DFT results

We ran HSE on AlIn2O6Sc in R3 and found that its calculated largest spacing between adjacent energy levels near the Fermi level is 4.356 eV and its calculated electronic gap between occupied and empty levels is 4.356 eV.
We ran LDA on the neutral C vacancy in COSSi2 in Cc (periodic cell with 30 atoms) and found that its calculated largest spacing between adjacent energy levels near the Fermi level is 1.826 eV and its calculated electronic gap between occupied and empty levels is 1.826 eV.
We ran HSE06@PBE on Cd2MgS4Zn in P3m1 (ε_biaxial = +0.5%, strain plane (0001)) and found that its calculated largest spacing between adjacent energy levels near the Fermi level is 2.635 eV and its calculated electronic gap between occupied and empty levels is 2.635 eV.
When a neutral Zr interstitial in HfO8Zr3 in I-42m (periodic cell with 24 atoms) is calculated with HSE06@PBE, the calculated largest spacing between adjacent energy levels near the Fermi level is 3.483 eV and the calculated electronic gap between occupied and empty levels is 1.158 eV.